Computed values

When Al replacing Be (Al<sub>Be</sub>) in ZnBeTe<sub>2</sub> in #31 is calculated with hybrid DFT (HSE06), the transition level above valence band (+1/-1) is 2.25 eV and the transition level below conduction band (+1/-1) is 0.37 eV.